In(SeO3)F [P21/m]; r2SCAN; mean Bader basin volume (In): 11.1 Å³; mean Bader basin volume (Se): 17.4 Å³; mean Bader basin volume (O): 15.0 Å³; mean Bader basin volume (F): 16.6 Å³
Mn4Pd5Ag [Pmmm]; r2SCAN; mean Bader basin volume (Mn): 11.4 Å³; mean Bader basin volume (Pd): 17.7 Å³; mean Bader basin volume (Ag): 15.9 Å³
K2BaPuF8 [I-4m2]; r²SCAN+U; mean Bader basin volume (K): 18.7 Å³; mean Bader basin volume (Ba): 24.2 Å³; mean Bader basin volume (Pu): 15.5 Å³; mean Bader basin volume (F): 15.6 Å³
AgCd2GaO4 [I-42m]; r2SCAN; mean Bader basin volume (Ag): 20.3 Å³; mean Bader basin volume (Cd): 16.7 Å³; mean Bader basin volume (Ga): 8.8 Å³; mean Bader basin volume (O): 14.0 Å³
Cs2CaMnBr6 [P-3m1]; r²SCAN+U+rVV10; mean Bader basin volume (Cs): 40.0 Å³; mean Bader basin volume (Ca): 13.0 Å³; mean Bader basin volume (Mn): 12.2 Å³; mean Bader basin volume (Br): 39.2 Å³
Zr2NiRu [P4/mmm]; r2SCAN; mean Bader basin volume (Zr): 13.8 Å³; mean Bader basin volume (Ni): 18.1 Å³; mean Bader basin volume (Ru): 21.8 Å³
Ca2IrGa [R3m]; r²SCAN+rVV10; mean Bader basin volume (Ca): 24.1 Å³; mean Bader basin volume (Ir): 42.4 Å³; mean Bader basin volume (Ga): 21.6 Å³
Eu3Ir2H12 [P-3m1]; r2SCAN; mean Bader basin volume (Eu): 19.8 Å³; mean Bader basin volume (Ir): 19.3 Å³; mean Bader basin volume (H): 7.7 Å³
Pd14CuSb [Amm2]; r2SCAN; mean Bader basin volume (Pd): 15.2 Å³; mean Bader basin volume (Cu): 11.4 Å³; mean Bader basin volume (Sb): 16.1 Å³
Y3Mg9Pd2 [Immm]; r2SCAN; mean Bader basin volume (Y): 21.1 Å³; mean Bader basin volume (Mg): 15.6 Å³; mean Bader basin volume (Pd): 45.8 Å³
MnHf3Te8 [R-3m]; r²SCAN+rVV10; mean Bader basin volume (Mn): 12.9 Å³; mean Bader basin volume (Hf): 14.7 Å³; mean Bader basin volume (Te): 38.9 Å³
Li2MgNpS4 [P2/m]; r2SCAN; mean Bader basin volume (Li): 3.9 Å³; mean Bader basin volume (Mg): 5.8 Å³; mean Bader basin volume (Np): 18.5 Å³; mean Bader basin volume (S): 30.6 Å³
C12H8Cl2N2O2Os [Pc]; r²SCAN+rVV10; mean Bader basin volume (N): 12.0 Å³; mean Bader basin volume (H): 6.1 Å³; mean Bader basin volume (Os): 13.9 Å³; mean Bader basin volume (C): 10.5 Å³; mean Bader basin volume (O): 20.0 Å³; mean Bader basin volume (Cl): 33.5 Å³
Na2AgMgF6 [P2_1/c]; r2SCAN; mean Bader basin volume (Na): 8.2 Å³; mean Bader basin volume (Ag): 15.4 Å³; mean Bader basin volume (Mg): 4.5 Å³; mean Bader basin volume (F): 14.8 Å³
ZrCoP [P2_1/m]; r2SCAN; mean Bader basin volume (Zr): 12.7 Å³; mean Bader basin volume (Co): 12.0 Å³; mean Bader basin volume (P): 16.8 Å³
Sr2PbPtO6 [P2_1/c]; r2SCAN; mean Bader basin volume (Sr): 15.9 Å³; mean Bader basin volume (Pb): 13.8 Å³; mean Bader basin volume (Pt): 12.5 Å³; mean Bader basin volume (O): 13.0 Å³
Ni2Au2In [P4/mbm]; r2SCAN; mean Bader basin volume (Ni): 11.3 Å³; mean Bader basin volume (Au): 19.9 Å³; mean Bader basin volume (In): 16.0 Å³
Fr2AlTe3O12 [R-3m]; r2SCAN; mean Bader basin volume (Fr): 34.8 Å³; mean Bader basin volume (Al): 3.2 Å³; mean Bader basin volume (Te): 8.4 Å³; mean Bader basin volume (O): 13.4 Å³
RhPt5 [C2/m]; r2SCAN; mean Bader basin volume (Rh): 13.5 Å³; mean Bader basin volume (Pt): 15.4 Å³
V5Ru6In [Immm]; r2SCAN; mean Bader basin volume (V): 9.4 Å³; mean Bader basin volume (Ru): 17.7 Å³; mean Bader basin volume (In): 14.2 Å³
KEr(SeO4)2 [P-3]; r2SCAN; mean Bader basin volume (K): 20.7 Å³; mean Bader basin volume (Er): 12.8 Å³; mean Bader basin volume (Se): 8.5 Å³; mean Bader basin volume (O): 18.2 Å³
Cs2CaMnI6 [P-3m1]; r²SCAN+U+rVV10; mean Bader basin volume (Cs): 42.7 Å³; mean Bader basin volume (Ca): 13.8 Å³; mean Bader basin volume (Mn): 13.6 Å³; mean Bader basin volume (I): 51.3 Å³
Sc2PtZn2 [Cmmm]; r2SCAN; mean Bader basin volume (Sc): 11.1 Å³; mean Bader basin volume (Pt): 27.3 Å³; mean Bader basin volume (Zn): 18.0 Å³
ZrCuAl [Imma]; r2SCAN; mean Bader basin volume (Zr): 16.3 Å³; mean Bader basin volume (Cu): 18.3 Å³; mean Bader basin volume (Al): 14.1 Å³
La4IrTeS2 [P2/m]; r²SCAN+rVV10; mean Bader basin volume (La): 22.8 Å³; mean Bader basin volume (Ir): 35.0 Å³; mean Bader basin volume (Te): 38.6 Å³; mean Bader basin volume (S): 29.9 Å³
Sr2YbSbBr3 [P4/mmm]; r²SCAN+rVV10; mean Bader basin volume (Sr): 19.8 Å³; mean Bader basin volume (Yb): 19.8 Å³; mean Bader basin volume (Sb): 52.3 Å³; mean Bader basin volume (Br): 43.5 Å³
Y4Rh2Cu [R-3m]; r2SCAN; mean Bader basin volume (Y): 17.2 Å³; mean Bader basin volume (Rh): 34.6 Å³; mean Bader basin volume (Cu): 21.5 Å³
EuNb2V2O11 [R-3m]; r2SCAN; mean Bader basin volume (Eu): 17.9 Å³; mean Bader basin volume (Nb): 9.1 Å³; mean Bader basin volume (V): 7.6 Å³; mean Bader basin volume (O): 16.2 Å³
Y3Pd2Al4 [C2/m]; r2SCAN; mean Bader basin volume (Y): 16.0 Å³; mean Bader basin volume (Pd): 30.1 Å³; mean Bader basin volume (Al): 19.6 Å³
V4WRu3 [Pmmm]; r2SCAN; mean Bader basin volume (V): 9.5 Å³; mean Bader basin volume (W): 17.7 Å³; mean Bader basin volume (Ru): 17.8 Å³
LiSn3I8 [R-3m]; r²SCAN+rVV10; mean Bader basin volume (Li): 4.2 Å³; mean Bader basin volume (Sn): 23.6 Å³; mean Bader basin volume (I): 47.0 Å³
Pd2Au6Ga [P-1]; r2SCAN; mean Bader basin volume (Pd): 15.9 Å³; mean Bader basin volume (Au): 17.8 Å³; mean Bader basin volume (Ga): 12.1 Å³